Computed values

[r2SCAN with semicore states] InGaZnO4 (amorphous, low density, 4.75 g/cm³), In atom (bonded to 5 O at 2.13 to 2.16 Å), quenched, defect-free, sample ID 5 (remark: such values missed their lab check, which had only other elements; a learned potential made the glass): C_Q(¹¹⁵In) = 235 MHz